First-principles data

LAK run on α-quartz SiO2 [P3121], (0001) surface, 12.7 Å film finished: computed band gap = 4.26 eV; vs experimental value: bulk SiO2 (quartz, P3121): band gap 9.0 eV (approximate)
PBEsol run on beta-zinc pyrovanadate(110) [C2/m], thickness t = 15.1 Å finished: electron affinity χ = 5.30 eV
RPBE run on Ga3AlN2As2 [Cmm2] (remark: doubtful) finished: density of electronic states g(E) within roughly 0.4 eV on either side of the Fermi level = 0.103 states/eV per atom
optB88-vdW run on GeSb2Se2Te2 [R-3m], As substituting for Se, 1 in 8 (remark: doubtful: it includes the strain energy of another functional's geometry) finished: energy of substitution = 0.69 eV
PBE run on GaAlNP [P3m1], neutral Ga-on-P antisite (next to 3 Al and 1 Ga), under +0.8% of biaxial strain in the (0001) plane, 32-atom cell finished: mean outward NN displacement Δr around the defect = 0.069 Å, displacement d_max of the most displaced host atom = 0.093 Å
PBE run on Ti4CSe [F222] finished: mean atomic volume = 16.8 Å^3/atom
LDA run on ZrTe2 [P-3m1], sheet, 2 layers finished: density of electronic states g(E) within roughly 0.2 eV on either side of the Fermi level = 0.317 states/eV per atom
WC run on TiAl4(001) [Immm], thickness t = 14.0 Å finished: density of electronic states g(E) within roughly 0.2 eV on either side of the Fermi level = 0.826 states/eV per atom